r2SCAN+D3(BJ)-ATM run on CdPdCa in Pnma, (001) surface plane, 8.4 Å thin film (remark: doubtful) finished: D(E) averaged from about 0.2 eV below to about 0.2 eV above E_F = 0.514 states/eV per atom
DFT (PBEsol) run on Al2CuAu4Mg in R-3m, (10-10) surface plane, 6.4 Å thin film (remark: doubtful: the cells may differ in a second way, such as a distortion that only some of them made, so their differences needn't come from the stated change) finished: work function φ = 4.47 eV
DFT (LDA) run on CsICl6 in R-3m finished: elastic tensor component C13 = 10.93 GPa, elastic tensor component C33 = 46.20 GPa, elastic tensor component C44 = 5.52 GPa, ν (Hill average) = 0.322, polycrystalline longitudinal elastic wave velocity v_l = 3.003 km s⁻¹, transverse sound velocity v_t of the polycrystalline aggregate = 1.539 km s⁻¹
DFT (PBEsol) run on PdTa in P4/nmm, substitutional Lu on the Pd site (Lu(Pd)), 1/16 substitution finished: energy of substitution = 1.95 eV
DFT (r2SCAN) run on LaAu6 in C2/c, neutral Au vacancy (site 1 of 3), 28-atom cell finished: D(E) averaged from about 0.4 eV below to about 0.4 eV above E_F = 0.360 states/eV per atom
DFT (PBEsol) run on dinickel germanide in P63/mmc, substitutional Mn on the Ge site (Mn(Ge)), with 25% manganese finished: lattice constant a = 3.980 angstrom, lattice constant c = 4.973 angstrom, average bond length at the dopant site (11 nearest neighbors) = 2.512 angstrom, change in average atomic volume = -0.407 %
hybrid DFT (HSE06) run on InGa2AlSe6 in C2/c, (001) surface, 6.5 Å film finished: EA = 4.11 eV
DFT (PBEsol) run on Mn3FeAl4 in P4/mmm, Zn substituting for Fe, 1 in 4 finished: energy of substitution = 0.75 eV
DFT (r2SCAN) run on Ni4MnY in F-43m, substitutional Sr on the Y site (Sr(Y)), 1/4 substitution finished: D(E) averaged from about 0.4 eV below to about 0.4 eV above E_F = 0.731 states/eV per atom, spin polarization around the Fermi energy = -54.37 %, total spin magnetic moment of the cell = 23.42 Bohr magnetons, maximum site-projected spin moment = 4.242 Bohr magnetons
DFT (PBEsol) run on TiV5W6 in Immm, (001) surface, 6.5 Å film finished: work function φ = 4.95 eV
DFT (PBEsol) run on MoW2Ta2 in R-3m, substitutional Hf on the W site (Hf(W)), 1/14 substitution finished: energy of substitution = 0.58 eV
hybrid DFT (HSE06) run on SnCdCu2SeTe3 in Cm finished: calculated HOMO-LUMO energy gap ΔE_HL = 0.659 eV
hybrid DFT (HSE06) run on ditungsten carbide, (11-20)-oriented film, around 10 angstroms thick, outermost tungsten swapped out for molybdenum finished: calculated bandgap energy = 0.00 eV
hybrid DFT (HSE06) run on Ni2Co3Ru2 in Cm, (010) surface plane, 5.3 Å thin film finished: calculated bandgap energy = 0.00 eV
DFT (r2SCAN) run on Cs4IrO4 in C2/m, (010) surface, 6.7 Å film finished: ionization potential (IP) = 1.31 eV
SOGGA run on AuIrV3Nb3 in R3 finished: atomic volume = 15.2 Å³/atom
Stillinger-Weber (force field) run on Hg3CdSe3S in R3m finished: K_0 = 55 GPa
LDA (VWN) run on berndtite (tin disulfide) in P-3m1, substitutional Ag on the Sn site (Ag(Sn)), 1/9 substitution finished: calculated largest energy gap near the Fermi level = 0.547 eV, calculated HOMO-LUMO energy gap ΔE_HL = 0.000 eV; vs measured: undoped SnS2 (CdI2 type, P-3m1): band gap = 2.21 eV (indirect, optical absorption)
SevenNet-l3i5 (machine-learned potential) run on CoIrV2Si2 in Pm, neutral vacant vanadium site (Va(V)) (site 4 of 8), 48-atom supercell, referenced to the pure elements finished: formation energy = 1.26 eV
HISS run on In6TiSc5 in Immm, (001) surface plane, 13.3 Å thin film finished: calculated bandgap energy = 0.00 eV
SG4 run on SnGe in P3m1, neutral Sn interstitial, 36-atom cell, Ge-rich (remark: doubtful: it includes the strain energy of another functional's geometry) finished: formation energy = 0.15 eV
MACE-MPA-0 (machine-learned potential) run on Zn5RhY6 in Cmmm, (010) surface plane, 7.4 Å thin film finished: surface energy σ = 0.94 J/m2
DFT (r2SCAN) run on Al3Ru2 in I4/mmm, substitutional Li on the Ru site (Li(Ru)), 1/18 substitution finished: D(E) averaged from about 0.4 eV below to about 0.4 eV above E_F = 0.271 states/eV per atom
DFT (r2SCAN) run on Nb3ZrN4 in P-6m2 finished: D(E) averaged from about 0.2 eV below to about 0.2 eV above E_F = 0.218 states/eV per atom
r2SCAN+rVV10 run on CuAgCs2O4 in Amm2, (010) surface plane, 5.2 Å thin film (remark: doubtful: it includes the strain energy of another functional's geometry) finished: surface energy σ = 0.22 J/m2
CHGNet 0.3.0 (machine-learned potential) run on Fe4LuGe2 in P42/mnm, (100) surface plane, 7.0 Å thin film finished: surface energy σ = 1.15 J/m2
hybrid DFT (HSE06) run on HfCu2Al in P63/mmc, Ge substituting for Al, 1 in 8 finished: D(E) averaged from about 0.4 eV below to about 0.4 eV above E_F = 0.264 states/eV per atom
hybrid DFT (HSE06) run on CuAl2Se4 in I-42m finished: calculated bandgap energy = 0.00 eV
DFT (r2SCAN) run on Ti6Al7 in R-3m, neutral Al vacancy (6-fold site), 52-atom cell finished: mean radial displacement of the defect's first coordination shell (positive outward) = -0.195 angstrom, maximum change in position of a host atom = 0.223 angstrom
hybrid DFT (HSE06) run on cotunnite lead chloride, (001) surface plane, 19.9 Å thin film finished: EA = 3.92 eV
rVV10 run on Pt2VS4Te2 in P-1 finished: D(E) averaged from about 0.4 eV below to about 0.4 eV above E_F = 0.415 states/eV per atom, spin polarization around the Fermi energy = 55.42 %, maximum site-projected spin moment = 1.308 Bohr magnetons
hybrid DFT (HSE06) run on InNi2Te in Pbcm, (010) surface plane, 10.2 Å thin film finished: work function φ = 4.39 eV